When amorphous Zn40Ga30Sn30 oxide is calculated with r2SCAN with HSE06's shift (remark: a learned potential made the glass), the n at 633 nm is 2.008.